Calculated properties

r2SCAN+rVV10//rev-vdW-DF2 gives CHC adsorbed on Ni/Si-terminated NiSi(111) (1.16 nm² cell) (remark: not checked against measurements) a mean formation energy per adsorbate (0.9 per nm², against CH4(g) and H2(g)) of 3.21 eV.
r2SCAN+rVV10//rev-vdW-DF2 gives Mo$_5$Si$_3$(110)-Si surface carrying an atomic O adlayer (1.01 nm² cell) (remark: not checked against measurements; the surface itself rearranges) a mean formation energy per adsorbate (19.9 per nm², against O2(g)) of -3.56 eV.
r2SCAN+rVV10//rev-vdW-DF2 gives an adlayer of Me-amd on Si-terminated CoSi2(111) (1.12 nm² cell, Me-amd: N,N'-dimethylacetamidinate) (remark: not checked against measurements; the surface itself rearranges; a forced packing, past saturation; the thin slab's top layer has slid) a mean formation energy per adsorbate (4.5 per nm², against CH4(g), NH3(g) and H2(g)) of 4.58 eV and a mean formation energy per adsorbate (5.4 per nm², against CH4(g), NH3(g) and H2(g)) of 5.24 eV.
RPBE//rev-vdW-DF2 predicts that CH$_3$C-covered Mo(111) (1.2 nm² cell) (remark: a forced packing, past saturation) has a mean formation energy per adsorbate (11.6 per nm², against CH4(g) and H2(g)) of 3.02 eV.